DFT results

[HSE06] Mg5ZnO6 [R32], In dopant on a Zn site, 1 in every 4 substituted (remark: doubtful: it includes the strain energy of another functional's geometry): substitution energy E_sub = 2.4 eV